We ran DFT (PBEsol) on Mn2Fe3Ni7 intermetallic (space group Fmmm) and found that its cell volume per atom is 10.9 A^3/atom.

When O3 S3 Ti2 Y2 (space group P-4m2) is calculated with DFT (PBE), the total magnetic moment per atom is 0.10 Bohr magnetons per atom.

We ran PBE+D3(BJ) on tantalum tungsten rhenium sulfide (TaW2ReS8) (space group Pmm2) and found that its formation energy per atom is -0.88 eV atom⁻¹.

When S1 Se1 Ti1 (space group P3m1) is calculated with optB88-vdW, the formation energy per atom is -1.44 eV atom⁻¹.

We ran RPBE on scandium indium oxide (ScInO3) (space group R3c) ((10-10) in-plane biaxial strain of -1%) and found that its strain energy is 1.774 meV atom⁻¹ and its average in-plane stress (tensile positive) is -2.260 GPa.

We ran DFT (PBE) on Cd1 Ge1 O5 Sr2 (space group Pmm2) and found that its N(E) within ~0.2 eV of EF is 0.143 states/eV per atom.

We ran DFT (PBE) on aluminum indium nitride (AlInN2) (space group Pm) (Pm site ordering, fraction of unlike pairs = 56%) (remark: doubtful: the cells may differ in a second way, such as a distortion that only some of them made, so their differences needn't come from the stated change) and found that its calculated smallest direct gap is 1.330 eV. Experiment gives Al0.5In0.5N (alloy, wurtzite, P63mc) an optical gap of 2.56 eV (film, sputtered on sapphire, degenerate n-type 10^20-10^21 cm-3, Burstein-Moss shifted).

When PtTl4 (space group Im-3m) (at 2 GPa) is calculated with PET-OMAD-S (machine-learned potential), the cell volume per atom is 26.9 A^3/atom.